When monoclinic Cs2AlGaS4 (C2) is calculated with SevenNet-l3i5 (machine-learned potential), the G_VRH is 5.69 GPa, the E_Hill is 14.78 GPa, the Γ-point frequency of the computational cell's topmost phonon branch is 446.2 cm^-1, the excess enthalpy over a mechanical mixture of C2/c CsGaS2 and C2/c CsAlS2 is 1.803 meV atom⁻¹, the Hill-averaged Poisson ratio is 0.298 and the polycrystalline longitudinal sound velocity is 2.530 km/s.
When tetragonal CoCu2 (I4/mmm) is calculated with MACE-MPA-0 (machine-learned potential), the G_VRH is 59.03 GPa, the E_Hill is 156.2 GPa, the elastic constant C11 is 259.9 GPa, the elastic constant C12 is 73.88 GPa, the elastic constant C13 is 118.5 GPa and the elastic constant C33 is 187.5 GPa.
We ran Stillinger-Weber (force field) on monoclinic Cd10SeSTe8 (Pm) and found that its G_VRH is 21.97 GPa, its E_Hill is 56.73 GPa, its Γ-point frequency of the computational cell's topmost phonon branch is 327.8 cm^-1, its excess enthalpy over a mechanical mixture of R3m Cd5STe4 and R3m Cd5SeTe4 is -0.403 meV atom⁻¹, its Hill-averaged Poisson ratio is 0.291 and its polycrystalline longitudinal sound velocity is 3.587 km/s.
When tetragonal VMoC (I-4m2) is calculated with PET-OMAD-S (machine-learned potential), the G_VRH is 79.69 GPa, the E_Hill is 210.4 GPa, the elastic constant C11 is 492.6 GPa, the elastic constant C12 is 142.8 GPa, the elastic constant C13 is 161.0 GPa and the elastic constant C33 is 159.2 GPa.
When monoclinic ZrTiGe2Si2 (C2) is calculated with PET-MAD-S 1.6 (machine-learned potential), the G_VRH is 76.82 GPa, the E_Hill is 187.2 GPa, the Hill-averaged Poisson ratio is 0.219, the polycrystalline longitudinal sound velocity is 6.066 km/s, the shear sound speed (polycrystalline) is 3.640 km/s and the ΘD (elastic) is 473.3 K.
When triclinic CrWMo2O12 (P1) is calculated with PET-OMat-S (machine-learned potential), the G_VRH is 36.84 GPa, the E_Hill is 93.05 GPa and the Γ-point frequency of the computational cell's topmost phonon branch is 939.6 cm^-1.
We ran PET-MAD-S 1.6 (machine-learned potential) on Mg3CdHg5Zn3S12 (P31m) and found that its G_VRH is 18.21 GPa, its E_Hill is 49.59 GPa, its Γ-point frequency of the computational cell's topmost phonon branch is 368.8 cm^-1 and its excess enthalpy over a mechanical mixture of P3m1 MgCd2ZnS4 and P3m1 MgHg2ZnS4 is -0.061 meV atom⁻¹.
We ran PET-OMat-S (machine-learned potential) on triclinic Sn3GeSi8 (P1) and found that its G_VRH is 43.39 GPa, its E_Hill is 107.1 GPa, its Γ-point frequency of the computational cell's topmost phonon branch is 489.3 cm^-1, its excess enthalpy over a mechanical mixture of C2/m GeSi2 and C2/m SnSi2 is 7.066 meV atom⁻¹, its Hill-averaged Poisson ratio is 0.234 and its empirically predicted hardness HV is 6.552 GPa.
We ran r2SCAN meta-GGA on YScGa2O6 (R3) and found that its G_VRH is 77.82 GPa, its E_Hill is 205.0 GPa, its Γ-point frequency of the computational cell's topmost phonon branch is 679.2 cm^-1, its excess enthalpy over a mechanical mixture of R32 YGaO3 and R32 ScGaO3 is -13.29 meV atom⁻¹, its Hill-averaged Poisson ratio is 0.317 and its polycrystalline longitudinal sound velocity is 7.297 km/s.
When hexagonal CoAg (P-6m2) is calculated with PET-OMat-S (machine-learned potential), the G_VRH is 43.21 GPa, the E_Hill is 116.2 GPa, the elastic constant C11 is 205.7 GPa, the elastic constant C12 is 119.2 GPa, the elastic constant C13 is 69.20 GPa and the elastic constant C33 is 203.1 GPa.
We ran SevenNet-0 (machine-learned potential) on orthorhombic CsRbCu2O4 (Amm2) and found that its G_VRH is 9.57 GPa, its E_Hill is 25.85 GPa, its Hill-averaged Poisson ratio is 0.350, its polycrystalline longitudinal sound velocity is 3.259 km/s, its shear sound speed (polycrystalline) is 1.564 km/s and its ΘD (elastic) is 187.6 K.
When triclinic Ba2SeS3 (P1) is calculated with PET-MAD-S 1.6 (machine-learned potential), the G_VRH is 13.09 GPa, the E_Hill is 34.85 GPa, the Γ-point frequency of the computational cell's topmost phonon branch is 474.9 cm^-1, the excess enthalpy over a mechanical mixture of C2/c BaS2 and C2/c BaSe2 is 11.56 meV atom⁻¹, the Hill-averaged Poisson ratio is 0.331 and the polycrystalline longitudinal sound velocity is 3.582 km/s.
When hexagonal Ta5NbN6 (P-62m) is calculated with PET-MAD-S 1.6 (machine-learned potential), the G_VRH is 179.4 GPa, the E_Hill is 442.7 GPa, the elastic constant C11 is 496.7 GPa, the elastic constant C12 is 203.3 GPa, the elastic constant C13 is 117.5 GPa and the elastic constant C33 is 623.6 GPa.
When monoclinic WMoSi4 (P2) is calculated with PET-OMat-S (machine-learned potential), the G_VRH is 130.8 GPa, the E_Hill is 323.8 GPa and the Hill-averaged Poisson ratio is 0.237.
When trigonal Ti2InN3 (P-3m1) is calculated with SevenNet-0 (machine-learned potential), the G_VRH is 89.20 GPa, the E_Hill is 240.0 GPa, the elastic constant C11 is 370.9 GPa, the elastic constant C12 is 173.1 GPa, the elastic constant C13 is 218.4 GPa and the elastic constant C33 is 371.9 GPa.
When orthorhombic Fe3Co2Ni (Cmmm) is calculated with MEAM (force field) (remark: doubtful: it relaxed to a cell whose proportions differ from the given one's by over 8%), the G_VRH is 63.93 GPa, the E_Hill is 173.7 GPa, the Hill-averaged Poisson ratio is 0.358, the polycrystalline longitudinal sound velocity is 5.941 km/s, the shear sound speed (polycrystalline) is 2.793 km/s and the ΘD (elastic) is 413.2 K.
When Sb2S2BrI (Pmn21) is calculated with PBE+D3(BJ), the G_VRH is 13.14 GPa, the E_Hill is 33.03 GPa and the Hill-averaged Poisson ratio is 0.257.
When Hg2ZnCdTe4 (I-42m) is calculated with PET-OMat-S (machine-learned potential), the G_VRH is 15.19 GPa, the E_Hill is 39.81 GPa, the Γ-point frequency of the computational cell's topmost phonon branch is 157.0 cm^-1, the excess enthalpy over a mechanical mixture of P-4m2 HgZnTe2 and P-4m2 HgCdTe2 is -1.491 meV atom⁻¹, the Hill-averaged Poisson ratio is 0.310 and the polycrystalline longitudinal sound velocity is 2.915 km/s.
When cubic Ge3As4 (P-43m) is calculated with r2SCAN meta-GGA, the G_VRH is 35.62 GPa, the E_Hill is 88.01 GPa, the elastic constant C11 is 91.43 GPa, the elastic constant C12 is 37.47 GPa, the elastic constant C44 is 42.89 GPa and the Hill-averaged Poisson ratio is 0.235.
We ran PET-OMat-S+D3(BJ) (machine-learned potential) on CdAsP (I212121) and found that its G_VRH is 22.84 GPa, its E_Hill is 57.98 GPa, its excess enthalpy over a mechanical mixture of I4122 CdAs2 and I4122 CdP2 is 19.78 meV atom⁻¹, its Hill-averaged Poisson ratio is 0.269, its polycrystalline longitudinal sound velocity is 3.729 km/s and its shear sound speed (polycrystalline) is 2.095 km/s.
When cubic SnSi7Ge8 (F-43m) is calculated with DFT-LDA, the G_VRH is 54.35 GPa, the E_Hill is 132.9 GPa, the elastic constant C11 is 133.8 GPa, the elastic constant C12 is 52.83 GPa, the elastic constant C44 is 66.20 GPa and the Hill-averaged Poisson ratio is 0.223.
We ran SevenNet-0+D3(BJ) (machine-learned potential) on monoclinic Bi3SbS2Te4 (Cm) and found that its G_VRH is 12.94 GPa, its E_Hill is 35.21 GPa and its Hill-averaged Poisson ratio is 0.361.
When trigonal Pt3NiAl6 (P3m1) is calculated with PET-OMat-S (machine-learned potential), the G_VRH is 74.29 GPa, the E_Hill is 190.4 GPa, the elastic constant C11 is 231.7 GPa, the elastic constant C12 is 101.0 GPa, the elastic constant C13 is 91.15 GPa and the elastic constant C33 is 278.4 GPa.
We ran GGA-PBEsol on cubic Ba6N2AsP (Fm-3m) and found that its G_VRH is 27.58 GPa, its E_Hill is 68.28 GPa, its Γ-point frequency of the computational cell's topmost phonon branch is 370.8 cm^-1, its Hill-averaged Poisson ratio is 0.238, its polycrystalline longitudinal sound velocity is 3.905 km/s and its shear sound speed (polycrystalline) is 2.290 km/s.
We ran DFT-LDA on tetragonal Cd2Zn3Te5 (I-4m2) and found that its G_VRH is 18.32 GPa, its E_Hill is 49.18 GPa, its elastic constant C11 is 81.83 GPa and its elastic constant C12 is 29.63 GPa.
As measured, Pd (Fm-3m) has a shear modulus of 43 GPa (polycrystal), a Young's modulus of 112 GPa (in tension), a C11 of 227.1 GPa (cubic, single crystal), a C12 of 176 GPa (cubic, single crystal), a C44 of 71.37 GPa (single crystal, 293 K, ultrasonic) and a Poisson's ratio of 0.38. We ran PET-OMat-S (machine-learned potential) on fcc palladium and found that its G_VRH is 36.20 GPa, its E_Hill is 101.0 GPa, its elastic constant C11 is 178.4 GPa, its elastic constant C12 is 149.6 GPa, its elastic constant C44 is 65.79 GPa and its Hill-averaged Poisson ratio is 0.394.
When tetragonal HfZrC2 (P4/mmm) is calculated with SevenNet-l3i5 (machine-learned potential), the G_VRH is 161.0 GPa, the E_Hill is 392.5 GPa and the excess enthalpy over a mechanical mixture of Fm-3m HfC and Fm-3m ZrC is 7.039 meV atom⁻¹.
We ran MACE-MPA-0 (machine-learned potential) on Cd2MgZn3O6 (P1) and found that its G_VRH is 30.48 GPa, its E_Hill is 83.38 GPa, its Γ-point frequency of the computational cell's topmost phonon branch is 511.4 cm^-1, its excess enthalpy over a mechanical mixture of R3 CdZn2O3 and R3 CdMg2O3 is -2.330 meV atom⁻¹, its Hill-averaged Poisson ratio is 0.368 and its polycrystalline longitudinal sound velocity is 5.178 km/s.
We ran GGA-PBEsol on CuAu-ordered Ga2AsP (P-4m2) and found that its G_VRH is 48.15 GPa, its E_Hill is 119.5 GPa, its excess enthalpy over a mechanical mixture of F-43m GaAs and F-43m GaP is 8.255 meV atom⁻¹, its Hill-averaged Poisson ratio is 0.241, its polycrystalline longitudinal sound velocity is 5.438 km/s and its shear sound speed (polycrystalline) is 3.175 km/s.
We ran r2SCAN meta-GGA on MgGeAs2 (I-42d) and found that its G_VRH is 29.48 GPa, its E_Hill is 76.04 GPa, its elastic constant C11 is 92.69 GPa, its elastic constant C12 is 44.32 GPa, its elastic constant C13 is 48.81 GPa and its elastic constant C33 is 74.79 GPa.
We ran PET-OMat-S (machine-learned potential) on orthorhombic CoNiB2 (Amm2) and found that its G_VRH is 121.5 GPa and its E_Hill is 317.7 GPa.
We ran PET-OMat-S (machine-learned potential) on rhombohedral Na2TaNbS6 (R3) and found that its G_VRH is 13.82 GPa, its E_Hill is 36.68 GPa, its elastic constant C11 is 75.99 GPa, its elastic constant C12 is 36.59 GPa, its elastic constant C13 is 20.03 GPa and its elastic constant C33 is 38.74 GPa.